PBEsol run on Ba₃SrN₂FBr (space group No. 6) finished: enthalpy of mixing ΔH_mix from the R3̄m end members Ba₄N₂FBr and Sr₄N₂FBr = 5.912 meV/atom